Calculated properties

diamond cubic Si (Fd-3m), B on Si's site next to S on Si's site, charge 0, spin 1/2, about C3v symmetry, nucleus: Si with 1 B at 2.02 Å and 3 Si at 2.36 to 2.38 Å, 2.02 Å from the atom with the most spin, mean of 3 alike | hybrid DFT (HSE06) (remark: probably depends on the cell's size) | spin density integrated over the atom's Voronoi cell: 0.013 electrons | s-orbital spin population in the atom's PAW sphere: -0.002 electrons | N<sub>p</sub>↑ − N<sub>p</sub>↓ in the atom's PAW sphere: -0.006 electrons | integrated d spin density inside the atomic PAW sphere: 0.006 electrons